Calculations on CdMgSe2 [R3m] with r2SCAN+rVV10 and r2SCAN yield a strongest Raman line of 179 cm-1, a strongest Raman line percent of area of 42, a strongest Raman line efficiency of 45 ×10⁻⁹ per cm per sr, a total Raman efficiency of 110 ×10⁻⁹ per cm per sr and a mean electronic permittivity of 5.21.
Calculations on rubidium tetrachloroferrate(III) [Pnma] with r2SCAN+U+rVV10 (remark: has imaginary modes; without LO-TO splitting) yield a highest zone-center phonon frequency of 408 cm-1.